Simulation summary

| compound | symmetry | case | theory | remark | result |
|---|---|---|---|---|---|
| the reaction Al(CH3)3Cl* → Al(CH3)3* + Cl* on Al-terminated RuAl(100) | - | - | harmonic transition-state theory on rev-vdW-DF2 | this method missed its lab check on barriers | base-10 logarithm of the per-site reverse rate constant in s⁻¹ at 300 °C and unit coverages 10.9 |
| a-In-Zn-O (cation ratio In:Zn = 1:3) | - | O atom (bonded to 2 In and 2 Zn; 3.87 Å from the defect) at an O vacancy holding two H (charge 0; as two H on metals; the missing O was bonded to 1 In and 3 Zn; nearest metals Zn at 1.9 Å, Zn at 2.1 Å, Zn at 2.2 Å, In at 2.3 Å and Zn at 3.0 Å) | DFT-r2SCAN | such values missed their lab check; a learned potential made the glass | ¹⁷O quadrupolar coupling constant C_Q 3.47 MHz; quadrupole asymmetry parameter η 0.17 |
| monoclinic hafnium oxide | P2₁/c | V_Hf, μ_tot(q = -1) = 1 μB, μ_tot(q = -2) = 0 μB, q = -1 in a metastable atomic configuration | DFT-HSE06 | one charge is never the lowest (negative U); such values missed their lab check | Franck–Condon energy E_FC in final charge state -1, from the ground-state geometry of initial charge state -2 1.54 eV; HR factor, q = -1, starting at the q = -2 geometry 56; effective phonon energy at charge -1, -1/-2 configuration coordinate 24 meV; Franck–Condon energy E_FC in final charge state -2, from the ground-state geometry of initial charge state -1 1.60 eV; HR factor, q = -2, starting at the q = -1 geometry 52; effective phonon energy at charge -2, -1/-2 configuration coordinate 27 meV |
| Si(100)-p(2×2) (clean, buckled dimers) | - | surface Si atom (bonded to H and 3 Si; 0.3 Å below the adsorbate-free surface's top heavy atom) beside reacted AsH3 (split into AsH2 (on Si) and H (on Si)), adsorbed at a surface density of 0.85 × 10¹⁴ per cm² | r2SCAN ΔSCF on r2SCAN+rVV10 geometries | its lab check passed, but had no case like this; other products may be lower | Si 2p3/2 XPS binding energy referred to the vacuum level of the surface before adsorption and calibrated to a single measured peak 104.62 eV; Si 2p3/2 core-level shift with respect to the substrate line 0.37 eV; initial-state contribution to the substrate-referenced silicon 2p3/2 binding-energy shift 0.18 eV; core-hole screening contribution to the Si 2p3/2 BE shift relative to the substrate signal 0.19 eV |
| short-circuited Pt(111)/wurtzite Al₀.₆₇Sc₀.₃₃N(0001)/Pt(111) capacitor | - | 8 cation planes thick, ordered alloy with zigzag chains of the rarer cation, fcc Pt strained to fit the film, abrupt single-domain model, with 1/3 N removed for each outermost cation at its top interface, polarized away from the top interface | RPBE on r2SCAN+rVV10 geometries | the same calculation in HSE06 missed its lab check | n-type SBH (polarization away from the interface) 1.45 eV; E_C − E_F at the interface that the polarisation points towards 1.99 eV; depth of the valence-band maximum below the electrode Fermi level (P away from the interface) 1.57 eV; φ_Bp at the interface where P points from the film into the electrode 1.03 eV |
| rock-salt magnesium oxide | - | Bᵢ, defect charge +3, conc. 1E20 cm-3, temp. 300 K, relaxation-time approx., w/o free-carrier scattering | PBEsol (partly with r2SCAN force constants) + T-matrix and Boltzmann transport | the same calculation in r2SCAN missed its lab check on dopants that give free carriers; the defect's scattering is probably a little low | upper cutoff frequency for 50% of the cumulative phonon thermal conductivity 5.2 THz; phonon MFP at 50% thermal conductivity accumulation 31 nm |
| clean (111) surface of iridium | - | C atom (bonded to 3 H and C; one of 2 alike) of intact adsorbed acetone, adsorbed at a surface density of 0.98 × 10¹⁴ per cm² | PBEsol ΔSCF on r2SCAN+rVV10 geometries | - | binding energy of the C 1s photoemission line (zero at the Fermi level, calibrated using one measured line) 284.62 eV |
| wurtzite zinc oxide | - | Ce_Zn | r2SCAN with HSE06 band edges | less sure for a partly filled d or f shell; the host's gap may be too narrow; not checked against measurements | (2+/+) double donor level above the valence band 1.66 eV; (2+/+) double donor level below the conduction band 0.88 eV |
| bare Ru(0001) | - | reaction Hf(NMe2)4 → C8H23HfN4* + H* (by C-H scission; Hf(NMe2)4 = tetrakis(dimethylamido)hafnium) at a full inhibitor layer of methanesulfonic acid (bound by MeSO3H → CH3SO3* + ½ H2; 5.7 per nm²), 1.57 nm² cell, gas at 10 Pa | transition-state theory on optB88-vdW//r2SCAN+rVV10 | not checked against measurements; a product has no bond to the surface, and might desorb; an inhibitor lifts off the surface, over an unknown barrier; assumes that the H is carried off; includes a rearrangement of the surface; the inhibitors move aside, over an unknown barrier; with estimated vibrations | log10 of the site-normalized net reaction rate in s⁻¹ at 150 °C, with competing channels neglected -3.1; log10 of the site-normalized net reaction rate in s⁻¹ at 250 °C, with competing channels neglected -3.8; log10 of the site-normalized net reaction rate in s⁻¹ at 350 °C, with competing channels neglected -4.2 |
| gas-phase fragmentation of ReF₆⁺ to F⁺ and neutral ReF₅ | - | - | ωB97M-V//ωB97X-D3(BJ) | not checked against measurements | ΔE_diss(0 K) 10.03 eV |
| adsorption system BOC(CF₃)(CHC(CF₃)(O)) on rhodium (111) | - | - | rev-vdW-DF2 | this method missed its lab check | formation energy with gas-phase BH₃, H₂O, CH₄, HF and H₂ molecules as reference 6.08 eV |
| Pca2₁ Hf₀.₅Zr₀.₅O₂ with 6.25% Ti on the cation sites | - | (111) layer under equibiaxial strain of 0%, one Hf₁₅Zr₁₅Ti₂O₆₄ special quasi-random cell, domain-wall-free switching with interchange of spacer and polar sublayers | HSE06 on r2SCAN+rVV10 geometries | another path to the same state is lower | calculated bandgap (at the transition state) 5.17 eV |
| cluster of 5 Ta atoms on a WS₂ monolayer | - | most favorable adsorption geometry found, cluster unreacted with the surface | rev-vdW-DF2 | the same calculation in r2SCAN+rVV10 missed its lab check; a much lower form may have been missed; rests on an intact structure that is metastable against reacting with the surface | energy required to break up into separate 3- and 2-atom clusters on the surface 5.45 eV |
| SiO2 on 3C-SiC(001) | - | mean line of the regular C atoms inside the 3C-SiC in a stack | PBEsol ΔSCF on HSE06 geometries | one small model of the interface | core-level C 1s binding energy (from the valence band maximum of 3C-SiC, calibrated to one measured line) 282.20 eV |
| amorphous In-Ga-Zn oxide (In:Ga:Zn = 2:1:1) | - | Ga atom (bonded to 4 O; 3.99 Å from the defect) at an O vacancy holding one H (charge +1; as H on metal; the missing O was bonded to 3 In and 1 Zn; nearest metals In at 1.9 Å, In at 2.2 Å, In at 2.3 Å, Ga at 3.5 Å and Zn at 3.5 Å) | LAK on r2SCAN geometries | such values missed their lab check; a learned potential made the glass; includes a lasting rearrangement of the glass | ⁷¹Ga quadrupolar coupling constant C_Q 18.1 MHz |
| isolated neutral C–Pd atom pair | - | lowest state found, impact parameter b = 0, vs. E_cm | scalar-relativistic LDA | not checked against measurements | r_min at 1000 eV 0.4079 Å; r_min at 3000 eV 0.2633 Å |